{"compound": "gas-phase reaction As(NHMe)3 → As(NHMe)2 + NHMe", "method": "a collision-limit estimate on ωB97M-V//PBE0-D3(BJ)", "remark": "not checked against measurements", "upper bound on log10(k∞/s⁻¹) at 200 °C": -10.0, "upper bound on log10(k∞/s⁻¹) at 300 °C": -4.8, "upper bound on log10(k∞/s⁻¹) at 400 °C": -1.2}
{"compound": "gas-phase reaction AsMe2(iBu) → AsMe2 + iBu", "method": "a collision-limit estimate on PBE0-D3(BJ)", "remark": "not checked against measurements", "upper bound on log10(k∞/s⁻¹) at 200 °C": -8.3, "upper bound on log10(k∞/s⁻¹) at 300 °C": -3.3, "upper bound on log10(k∞/s⁻¹) at 400 °C": 0.1}
{"compound": "gas-phase reaction BiH2Et → BiH2 + Et", "method": "a collision-limit estimate on ωB97M(2)//PBE0-D3(BJ)", "remark": "not checked against measurements", "upper bound on log10(k∞/s⁻¹) at 200 °C": -2.7, "upper bound on log10(k∞/s⁻¹) at 300 °C": 1.0, "upper bound on log10(k∞/s⁻¹) at 400 °C": 3.6}
{"compound": "gas-phase reaction VEt4 → VEt3 + Et", "method": "a collision-limit estimate on PBE0-D3(BJ)", "remark": "not checked against measurements", "upper bound on log10(k∞/s⁻¹) at 200 °C": -0.7, "upper bound on log10(k∞/s⁻¹) at 300 °C": 2.9, "upper bound on log10(k∞/s⁻¹) at 400 °C": 5.4}
{"compound": "the gas-phase reaction Bi(SiMe3)Cl2 → BiCl2 + SiMe3", "method": "a collision-limit estimate on ωB97M-V//PBE0-D3(BJ)", "remark": "not checked against measurements", "upper bound on log10(k∞/s⁻¹) at 200 °C": -6.3, "upper bound on log10(k∞/s⁻¹) at 300 °C": -1.9, "upper bound on log10(k∞/s⁻¹) at 400 °C": 1.2}
{"compound": "gas-phase reaction BH2(tBu) → BH2 + tBu", "method": "a collision-limit estimate on PBE0-D3(BJ)", "remark": "not checked against measurements", "upper bound on log10(k∞/s⁻¹) at 200 °C": -23.3, "upper bound on log10(k∞/s⁻¹) at 300 °C": -15.9, "upper bound on log10(k∞/s⁻¹) at 400 °C": -10.8}
{"compound": "gas-phase reaction [BeMe2]2 → 2 BeMe2", "method": "a collision-limit estimate on PBE0-D3(BJ)", "remark": "not checked against measurements", "upper bound on log10(k∞/s⁻¹) at 200 °C": 8.6, "upper bound on log10(k∞/s⁻¹) at 300 °C": 10.1, "upper bound on log10(k∞/s⁻¹) at 400 °C": 11.2}
{"compound": "gas-phase reaction Cr(CO)5(NH3) → Cr(CO)5 + NH3", "method": "a collision-limit estimate on PBE0-D3(BJ)", "remark": "not checked against measurements", "upper bound on log10(k∞/s⁻¹) at 200 °C": 4.4, "upper bound on log10(k∞/s⁻¹) at 300 °C": 6.8, "upper bound on log10(k∞/s⁻¹) at 400 °C": 8.4}
{"compound": "gas-phase reaction P(OtBu)3 → P(OtBu)2 + OtBu", "method": "a collision-limit estimate on r2SCAN-D4//PBE0-D3(BJ)", "remark": "not checked against measurements", "upper bound on log10(k∞/s⁻¹) at 200 °C": -17.8, "upper bound on log10(k∞/s⁻¹) at 300 °C": -11.0, "upper bound on log10(k∞/s⁻¹) at 400 °C": -6.2}
{"compound": "the gas-phase reaction Zr(SiH3)(NMe2)3 → Zr(SiH3)(NMe2)2 + NMe2", "method": "a collision-limit estimate on r2SCAN-D4//PBE0-D3(BJ)", "remark": "not checked against measurements", "upper bound on log10(k∞/s⁻¹) at 200 °C": -19.7, "upper bound on log10(k∞/s⁻¹) at 300 °C": -12.7, "upper bound on log10(k∞/s⁻¹) at 400 °C": -7.7}
{"compound": "gas-phase reaction AlCl2(NHMe) → AlCl2 + NHMe", "method": "a collision-limit estimate on r2SCAN-D4//PBE0-D3(BJ)", "remark": "not checked against measurements", "upper bound on log10(k∞/s⁻¹) at 200 °C": -23.7, "upper bound on log10(k∞/s⁻¹) at 300 °C": -16.3, "upper bound on log10(k∞/s⁻¹) at 400 °C": -11.1}
{"compound": "gas-phase reaction SiMe2Cl2 → SiMeCl2 + Me", "method": "a collision-limit estimate on PBE0-D3(BJ)", "remark": "not checked against measurements", "upper bound on log10(k∞/s⁻¹) at 200 °C": -22.7, "upper bound on log10(k∞/s⁻¹) at 300 °C": -15.4, "upper bound on log10(k∞/s⁻¹) at 400 °C": -10.4}